Computed values

Q: What does r²SCAN+rVV10 give for an inhibitor layer of (dimethylamino)dimethyl(3,3,3-trifluoropropyl)silane (bound by SiMe2(C2H4CF3)(NMe2) → SiC7H15NF3* + ½ H2) on bare TiN(100) (1.78 nm² cell) (remark: this method missed its lab check on layers' densities and losses; this layer may not form)?
A: The reaction energy per added molecule from 0 to 0.6 per nm² is -1.19 eV.

Task: estimate the r²SCAN+rVV10 result for the reaction Hf(NEtMe)4 → Hf(NEtMe)3* + NEtMe* (Hf(NEtMe)4 = tetrakis(ethylmethylamido)hafnium) on a-HfO₂ slab with 6.7 surface OH per nm² (1.19 nm² periodic slab model) (remark: this method missed its lab check on barriers; one patch of a glass that a learned potential made).
Answer: transition-state energy referenced to the reactants at infinite separation -0.91 eV